First-principles data

Crystal, Case, Method, Remark, Result
OH⁻-mediated Si–O bond scission in the SiO2 model cluster Si(OSiH3)F2-OSiH3 in water, "no further explicit solvent waters, etchant at 1 M, associative pathway", ωB97M-V/SMD//B3LYP-D4, this method missed its lab check; with so few waters the barrier may be far off, "overall free-energy barrier ΔG‡ (25 °C, largest climb from the reactants or any earlier minimum) 71.7 kJ/mol; log10 of the per-bond transition state theory rate in s⁻¹ at 25 °C in 1 M etchant 0.2"
HF2⁻-mediated Sn–O bond scission in the SnO2 model cluster SnF3-OSn(OH)3 in water, "explicit solvation by 3 extra H2O, etchant conc. 1 M, alternate mechanism to the lowest found, via initial addition of the new ligand to the metal", r²SCAN-D4/SMD//B3LYP-D4, "this method missed its lab check; the metal has fewer neighbors than in many solids, so may react far more easily than its film; the metal may hold too few waters; ωB97M-V's barriers on metals are below measured ones; forms with a further bridge, which can be much lower, were left out", "overall free-energy barrier ΔG‡ (25 °C, largest climb from the reactants or any earlier minimum) 80.2 kJ/mol"
aqueous cleavage of the Si-C bond of Si(OH)2-CH2 in the ring Si(OH)2CH2(SiH2CH2)2 (a cluster model of SiC or SiCO) by HF, "3 additional explicit water molecules, 1 M etchant, associative mechanism", PBE0-D3(BJ)/SMD//B3LYP-D4, this method missed its lab check; a lower path may exist, "overall free-energy barrier ΔG‡ (25 °C, largest climb from the reactants or any earlier minimum) 166.4 kJ/mol; log10 of the per-bond transition state theory rate in s⁻¹ at 25 °C in 1 M etchant -16.4"
aqueous cleavage of the Si-O bond of Si(OH)3-OAs(OH)2 (a cluster model of arsenic-doped oxide) by H3PO4 with H3O⁺, "associative reaction path, 1 M etchant as a preformed complex, 3 added explicit waters", r²SCAN-D4/SMD//B3LYP-D4, this method missed its lab check, "overall free-energy barrier ΔG‡ (25 °C, largest climb from the reactants or any earlier minimum) 49.4 kJ/mol; decadic logarithm of the Eyring–Polanyi rate per bond in s⁻¹ at 25 °C with the pre-formed etchant complex at 1 mol dm⁻³ 4.1"